Simulation summary

Boltzmann transport with scattering in proportion to the density of states (r2SCAN's bands fitted to HSE06's, with spin-orbit coupling) predicts that CaBi2Te4 (R-3m) (temperature: 600, bands: hse06) has a Seebeck coefficient without doping at 600 K, with scattering in proportion to the density of states of -127 μV/K.
Boltzmann transport with scattering in proportion to the density of states (r2SCAN's bands fitted to HSE06's, with spin-orbit coupling) gives TlBiSe$_{2}$ (R$\bar{3}$m, no. 166) (temperature: 600, bands: hse06) a Seebeck coefficient without doping at 600 K, with scattering in proportion to the density of states of -27 μV/K.